First-principles data

rhombohedral InAl3P2As2 (space group R3m, no. 160), at 6 GPa by DD-PBE0 → calculated lowest direct band-gap energy E_dir 2.708 eV
rhombohedral SiNH6F (space group R3m, no. 160) by vdW-DF3-opt1 → calculated lowest direct band-gap energy E_dir 4.839 eV